Simulation summary

formula	space group	system	functional	remark	result
MgO6Si2Zn	No. 146	-	revPBE+D3	-	hole eff. mass (directional harmonic avg.) 2.946 mₑ; ΔE_mix vs. R32 ZnSiO3 and R32 MgSiO3 -10.20 meV per atom
Br6CdHg3I2	No. 25	-	DFT (LDA)	-	hole eff. mass (directional harmonic avg.) 0.536 mₑ; ΔE_mix vs. Pmm2 CdHg3I8 and Pmm2 CdHg3Br8 0.355 meV per atom
Y4Sc2AlInN8	P1	-	DFT-PBE	-	hole eff. mass (directional harmonic avg.) 0.710 mₑ; ΔE_mix vs. Cm Y2ScInN4 and Cm Y2ScAlN4 1.315 meV per atom
CdCl4Mg	No. 12	2D form, 2 layers thick	PBEsol+D3(BJ)	doubtful	hole eff. mass (directional harmonic avg.) 1.832 mₑ
AlO6ScY2	No. 146	-	DFT (LDA)	-	hole eff. mass (directional harmonic avg.) 1.764 mₑ
Pb2HfZrS6	Pmc21	-	WC	-	hole eff. mass (directional harmonic avg.) 0.571 mₑ
GeSi3Sn2	No. 119	-	GLLB-SC	-	hole eff. mass (directional harmonic avg.) 0.117 mₑ
BrLaSe	No. 62	-	DFT-PBE	-	hole eff. mass (directional harmonic avg.) 0.594 mₑ; modulus of rigidity (Hill average) 17.04 GPa; Young's modulus (Voigt–Reuss–Hill average) 44.15 GPa
GeAsSe	Pnna	-	PBE+D3(BJ)	doubtful	hole eff. mass (directional harmonic avg.) 0.673 mₑ
Br4Cl2Cs2PbSn	No. 139	-	DFT-PBEsol	-	hole eff. mass (directional harmonic avg.) 0.085 mₑ
potassium plumbate	No. 63	-	PBE+D3	doubtful	hole eff. mass (directional harmonic avg.) 2.050 mₑ
BiSbTe3	P2/m	sheet, 1 layer	PBEsol+D3(BJ)	doubtful	hole eff. mass (directional harmonic avg.) 0.262 mₑ